Computed values

| Crystal | Symmetry | Case | Method | net atomic charge of Bi from Bader analysis, defect charge state +1 [e] |
|---|---|---|---|---|
| wurtzite CdSe | P63mc | Bi on Cd's site | r²SCAN+rVV10 | 1.14 |